First-principles data

Q: What does HISS give for defect complex of an oxygen vacancy and an added sulfur atom near the a-HfO₂/a-In₂O₃ heterointerface (0.0 Å into the amorphous HfO2 from interface 1) (remark: one site in one model; a metastable level in HSE06; the glass itself may hold the carrier; the same calculation in HSE06 missed its lab check)?
A: The E(+2/+1) − E_V, with E_V of amorphous In₂O₃ is 2.76 eV.